formula, symmetry, theory, result
InVO4-V, -, HSE06 hybrid DFT, calculated direct band gap 3.04 eV; calculated E_g (with SOC) 3.04 eV
Sr2Pd3Al4Ge, P-4m2, r2SCAN meta-GGA, spectral width of the hyperbolic regime 0.00 eV; avg. Im ε_inter for λ from 800 to 2500 nm 37
Ca2Ta2O7, "P2_1, no. 4", r2SCAN shifted to the HSE06 gap, optical absorption edge at 1 μm⁻¹ (direct transitions only) 5.31 eV; calculated optical absorption onset relative to E_g 0.38 eV; optical absorption edge at 10 μm⁻¹ (direct transitions only) 5.68 eV; direct contribution to the absorption coefficient at 589 nm 0.00 per μm; photovoltaic efficiency limit of a 0.5 μm film from direct optical transitions 0.0 %
KCrP2O7, "P2_1/c, no. 14", r2SCAN+U, d_NN(P–O) 1.49 angstrom; d_NN(Cr–O) 1.93 angstrom; d_NN(K–O) 2.73 angstrom
TiPt3Al, "C2/c, no. 15", r2SCAN meta-GGA, bare intraband plasma frequency ħω_p 3.68 eV; unscreened plasma energy (minimum over polarisation directions) 2.35 eV; lowest volume plasmon energy E_p 13.33 eV; solar-weighted absorptance of an optically thick sample 44 %; luminous transmittance T_lum for a 10 nm thin film 21 %; spectral width of the hyperbolic regime 0.00 eV
Pd6Sn2S, "P-62m, no. 189", r2SCAN meta-GGA, bare intraband plasma frequency ħω_p 3.90 eV; unscreened plasma energy (minimum over polarisation directions) 3.84 eV; lowest volume plasmon energy E_p 13.76 eV; localised surface plasmon Q factor (−ε_1/ε_2) for 633 nm light 0.31; solar-weighted absorptance of an optically thick sample 39 %; luminous transmittance T_lum for a 10 nm thin film 28 %
ZrMn6GaGe5, P-6m2, r2SCAN meta-GGA, volume 14 Å^3/atom
BaCuZn2F8, "P-1, no. 2", r2SCAN meta-GGA, effective density of states at the valence band edge at 300 K 1e+21 per cm³; energy separation to the next valence band of the same spin 0.78 eV; energy separation between the spin-up and spin-down valence-band maxima 0.70 eV
KLiMgO2, "C2/m, no. 12", r2SCAN meta-GGA, electron effective mass 0.47 m0
Rb2LiVSe4, "Fddd, no. 70", r2SCAN+rVV10, mean Rb Bader volume 29.0 Å3; mean Li Bader volume 3.6 Å3; mean V Bader volume 10.7 Å3; mean Se Bader volume 41.9 Å3
L12 ZrPt3, -, r2SCAN meta-GGA, average Bader charge of Zr 1.97 e; average Bader charge of Pt -0.66 e
ZrSe, P63/mmc, r2SCAN meta-GGA, bulk elastic modulus 125 GPa